We ran PET-MAD-S 1.6 (machine-learned potential) on Ca3F2Br4 (I4/mmm) and found that its shear modulus (Hill average) is 7.75 GPa, its Young's modulus (Hill average) is 20.77 GPa, its elastic constant C11 is 34.71 GPa, its elastic constant C12 is 14.00 GPa, its elastic constant C13 is 3.02 GPa and its elastic constant C33 is 97.52 GPa.